Calculated properties

Within DFT-HSE06, the europium zinc vanadium oxide EuZn₇V₁₆O₄₈ (C2/m) is found to have a calculated VBM–CBM gap of 0.50 eV.